{"compound": "quartz (silica)", "space_group": "#154", "system": "Na_i–C_Si pair", "method": "r2SCAN meta-GGA", "remark": "the host may rearrange around C_Si–Na_i(-1); C_Si–Na_i can rearrange into a lower defect; the host may rearrange around Na_i(-1)", "binding energy of the complex (isolated defects minus complex) for (C_Si-Na_i)^- formed from C_Si^0 + Na_i^- [eV]": 2.19}
{"compound": "HfZrO4", "space_group": "Pc", "system": "Sr on Hf's site next to Ta on Hf's site, an ordered alloy", "method": "r2SCAN meta-GGA", "remark": "some electrons of Sr_Hf–Ta_Hf(-5) may be the host's own; Sr_Hf–Ta_Hf(-5) may not be converged; some electrons of Ta_Hf(-3) may be the host's own", "binding energy of the complex (isolated defects minus complex) for (Sr_Hf-Ta_Hf)^5- formed from Sr_Hf^2- + Ta_Hf^3- [eV]": -0.57}